DFT results

| compound | symmetry | theory | result |
|---|---|---|---|
| Ni3P4W | P2_1/m | r2SCAN+rVV10 | heat of formation -0.4 eV/atom |
| FeSc4Si | I422 | r2SCAN | mass per unit volume 3.63 g/cc; formation energy ΔEcp relative to the most competing phases 103 meV atom⁻¹; cohesive energy of the solid 4.54 eV/atom; electronic density of states at the Fermi level N(EF) 0.80 per eV per atom |